Compound	Symmetry	Case	Method	Density of states N(E) averaged over approximately E_F ± 0.4 eV [states/eV per atom]
WRhPt₁₄ intermetallic	No. 123	neutral missing Pt atom (site 1 of 5), 32 atoms per supercell	HSE06	0.916